Computed values

We ran r2SCAN+rVV10//rev-vdW-DF2 on the conversion of adsorbed H2O and adsorbed iodine into adsorbed HI and adsorbed OH on Al/Rh-terminated RhAl(110) (remark: not checked against measurements) and found that its energy of reaction with all species adsorbed separately is 1.26 eV.